Simulation summary

| formula | case | method | remark | Mg 2p3/2 CLS relative to the substrate component [eV] | initial-state contribution to the Mg 2p3/2 core-level shift relative to the substrate peak [eV] | final-state contribution to the Mg 2p3/2 core-level shift relative to the substrate peak [eV] |
|---|---|---|---|---|---|---|
| clean MgO(100) | surface Mg atom (bonded to 5 O, and to N of the adsorbate; 0.2 Å above the adsorbate-free surface's top heavy atom; one of 3 alike) beside intact adsorbed Hf(NMe2)4, surface coverage 0.71 nm⁻² | r2SCAN ΔSCF on r2SCAN+rVV10 geometries | its lab check passed, but had no case like this | 0.37 | 0.33 | 0.04 |